Formula	System	Theory	Remark	Solute-induced increase in specific grain boundary resistance [fΩ m²]	Areal resistance [fΩ m²]	1 − T̄ (T̄ = mean electron transmission probability) [%]	Landauer conductance divided by cross-sectional area [×10¹⁵ S/m²]
Ru at the Σ7 (321)[-111] symmetric tilt grain boundary in fcc Cu	substituting for Cu, 4.18 solute atoms per nm²	LDA + Landauer transport	the same calculation in r2SCAN missed its lab check on pure metals' clean boundaries; what a magnetic solute adds depends strongly on the functional; the functionals differ on the solute's moment; may not be converged; its magnetic state is unsure	0.594	0.746	46.1	0.6179
Zn at the Σ5 (310)[001] symmetric tilt grain boundary in fcc Al	substituting for Al, 3.96 solute atoms per nm²	LAK + Landauer transport	the same calculation in r2SCAN missed its lab check on pure metals' clean boundaries; may not be converged	0.033	0.383	35.1	0.9155